First-principles data

| Compound | Space group | Case | Theory | Remark | Isotropic ¹⁰⁵Pd hyperfine coupling a [MHz] | Axial ¹⁰⁵Pd hyperfine coupling b (A∥ = a + 2b) [MHz] |
|---|---|---|---|---|---|---|
| diamond cubic Si | Fd-3m | Pd on Si's site next to interstitial H, charge 0, spin 1/2, about C1 symmetry, nucleus: Pd with 1 H at 1.66 Å and 4 Si at 2.33 to 2.44 Å, part of the defect, 2.41 Å from the atom with the most spin | DD-PBE0 on HSE06 geometries | transition-metal guests' couplings missed their lab check; the orbital term is left out, and may be large | 1.57 | -20.7 |